Simulation summary

Compound  Symmetry  System  Functional  On-site force constant (stiffest axis, with all other atoms held) [eV/Å²]  On-site force constant (middle axis, with all other atoms held) [eV/Å²]  On-site force constant (softest axis, with all other atoms held) [eV/Å²]
diamond-cubic Ge  Fd-3m  Sn on Ge's site next to interstitial Li, at the measured lattice, charge +1, C2v symmetry, atom: the defect's Li, with 9 Ge and 1 Sn as neighbours  r²SCAN  3.32  3.17  2.92
wurtzite GaN  P63mc  Al on Ga's site next to a vacancy of Ga, charge -1, C1 symmetry, atom: the defect's Al, with 4 N as neighbours  r²SCAN  25.5  20.3  18.8